Computed values

At the mBJ level, Bi substituting for Sn in Zn2SnSiO6 (C2) (1 in 4) shows a net spin magnetic moment per cell of 1 Bohr magnetons and a largest single-site spin moment (m_max) of 0.284 Bohr magnetons.
At the DFT-r2SCAN level, the (100) surface of ScB4 (P4/mbm) (6.9 Å film) shows a density of states within about 0.2 eV of the Fermi energy of 0.167 states/eV per atom.
At the HISS level, the (11-20) surface of Hg4ZnSe2Te3 (R3m) (4.4 Å film) shows a calculated band gap of 2.3 eV.
According to SOGGA, a slab cut parallel to the (10-10) plane of La3Pt2NiSn3 (about 13 Å thick (on the ordered crystal's own axes)) has a density of states within about 0.2 eV of the Fermi energy of 0.514 states/eV per atom.
According to DFT-r2SCAN, MnCr3Al4B4 (Cm, #8) (remark: doubtful: it includes the strain energy of another functional's geometry) has a mixing enthalpy with respect to Cmmm MnAlB and Cmmm CrAlB of 1.751 meV per atom.
At the HISS level, a neutral Y vacancy defect (6-fold site) in Y3VO7 (C2221, #20) (44-atom cell) shows a calculated largest energy gap near the Fermi level of 2.896 eV, a calculated energy gap between occupied and unoccupied states of 2.896 eV, a net spin magnetic moment per cell of 3 Bohr magnetons and a largest single-site spin moment (m_max) of 0.824 Bohr magnetons.
According to HSE12, a neutral Ti vacancy defect in TiVSi4 (C2/m, #12) (36-atom cell) has a density of states within about 0.4 eV of the Fermi energy of 0.225 states/eV per atom.
According to DFT-r2SCAN, a neutral Cs vacancy defect in CsKCl2F2 (I4mm, #107) (30-atom cell) has a calculated largest energy gap near the Fermi level of 3.343 eV and a calculated energy gap between occupied and unoccupied states of 0.000 eV.
At the HSEsol level, a 2D slab of ZrPt2Se5Te (Cm, #8) (3 layers) shows a calculated band gap of 0.9 eV.
According to DFT-PBEsol, a K-on-Sr substitution in Sr2SnO4 (Cmce, #64) (1 in 8) has a net spin magnetic moment per cell of 1 Bohr magnetons and a largest single-site spin moment (m_max) of 0.202 Bohr magnetons.
According to HSE03, TiTaMo2 (Cmcm) has a calculated band gap of 0.0 eV.
According to DFT-r2SCAN, a Te-on-Cu substitution in CuPN2 (I-42d, #122) (1 in 8) has a cell length a of 4.609 angstrom, a lattice constant c of 7.649 angstrom, a ⟨d⟩ from the doped site to its 4 NNs of 2.370 angstrom and an atomic volume change ΔΩ/Ω0 of 6.139 %.
According to DFT-r2SCAN, RhPt2Al3 (P4/mmm) has a cell length a of 2.926 angstrom, a lattice constant c of 9.828 angstrom, a ρ of 11.33 g/cc, an average nearest-neighbour interatomic distance of 2.624 angstrom and a separation of the closest pair of atoms of 2.582 angstrom.
According to DFT-HSE06, a neutral W-on-Hf antisite defect in HfWN (P3m1, #156) (27-atom cell) has a density of states within about 0.4 eV of the Fermi energy of 0.292 states/eV per atom.
At the DFT-HSE06 level, the (110) Ti3TaNb surface (C2/m, #12) (6.4 Å film) (remark: doubtful: it includes the strain energy of another functional's geometry) shows a surface energy γ of 2.3 J m-2.
According to DFT-PBEsol, Ta5Cr (Cmmm) has a density of states within about 0.4 eV of the Fermi energy of 1.185 states/eV per atom.
According to sX-LDA, a Hf-on-Ta substitution (site 2 of 2) in SrTa4O11 (P6322, #182) (1 in 8) has a calculated energy gap between occupied and unoccupied states of 2.225 eV, a net spin magnetic moment per cell of 1 Bohr magnetons and a largest single-site spin moment (m_max) of 0.516 Bohr magnetons.
According to DFT-r2SCAN, Nb5CuO6 (Cm) (close pair) has a density of states within about 0.4 eV of the Fermi energy of 0.299 states/eV per atom.
At the mBEEF level, Sn substituting for Pb in SrPb2Te3 (C2/m) (1 in 10) (remark: doubtful: it includes the strain energy of another functional's geometry) shows a substitution energy E_sub of 0.5 eV.
According to DFT-r2SCAN, a neutral Pt vacancy (next to 3 In and 3 Pt) in Ba2Pt4InSn (P-3m1) (32-atom cell) has a density of states within about 0.4 eV of the Fermi energy of 0.436 states/eV per atom.
At the DFT-HSE06 level, a neutral At vacancy defect in FrAt (Pm-3m, #221) (32-atom cell) (remark: doubtful: the k-mesh, or the interpolation on it, may be too coarse) shows a calculated largest energy gap near the Fermi level of 2.933 eV.
At the DFT-HSE06 level, Rb10CuAuO4Te2 (I4/mmm, #139) shows a strong-absorption onset (α = 10 μm⁻¹) of 3.846 eV, a R at 589 nm of 8.948 %, a real part of the complex refractive index at 589 nm of 1.854, an extinction coefficient k at 589 nm of 0.000, a real part of the complex refractive index at 193 nm of 1.912 and an extinction coefficient k at 193 nm of 1.060.
At the MACE-MPA-0 (machine-learned potential) level, a Sc-on-Hf substitution in Hf3Si (Pm-3n, #223) (1 in 24) shows a substitution energy E_sub of 0.2 eV.
According to DFT-PBEsol, Rh3Ga (I4/mmm) has a density of states within about 0.2 eV of the Fermi energy of 0.821 states/eV per atom and a mean carrier speed at the Fermi energy of 2.251 10⁵ m/s.
At the r2SCAN+D3(BJ) level, Hf2NbSe3Te3 (P1) shows a volume per atom of 27 Å³/atom.
At the r2SCAN+D3(BJ) level, an Al-on-Zn substitution (site 1 of 3) in Mg2Zn5O7 (Imm2, #44) (1 in 10) (remark: doubtful) shows a substitution energy E_sub of -2.6 eV.
According to HSEsol, the (11-20) BaIrIn2 surface (R3m, #160) (7.0 Å film) has a density of states within about 0.2 eV of the Fermi energy of 0.325 states/eV per atom.
According to DFT-r2SCAN, the (10-10) Sc3Rh2PdGa3 surface (P-62m, #189) (12.4 Å film) (remark: doubtful) has a density of states within about 0.2 eV of the Fermi energy of 0.693 states/eV per atom.
At the SOGGA level, the (010) Cd3Zn2SeTe4 surface (Imm2, #44) (8.8 Å film) shows an ionisation energy of 5.2 eV.
At the vdW-DF level, CuAl2-type In2Cu (I4/mcm) shows a formation energy per atom of 0.1 eV/atom.
At the DFT-PBEsol level, a neutral Ni vacancy defect (site 1 of 3) in Pt6PdNi8 (C2/m, #12) (30-atom cell) shows a density of states within about 0.4 eV of the Fermi energy of 1.483 states/eV per atom, a spin polarization ratio near the Fermi energy of -38.45 %, a net spin magnetic moment per cell of 14.84 Bohr magnetons and a largest single-site spin moment (m_max) of 0.745 Bohr magnetons.
According to MS2, Sr4SnO6 (R-3c, #167) has a conduction-band effective mass of 0.35 m_0.